Calculated properties

[GW (G0W0 from r2SCAN)] tetragonal BaSrPb in P4/nmm: computed lowest direct band-gap energy E_dir = 0.557 eV
[HSE06+D3] tetragonal CO₂ in P4₂/mnm, at 4 GPa (remark: doubtful: two programs disagree under rev-vdW-DF2): computed lowest direct band-gap energy E_dir = 9.256 eV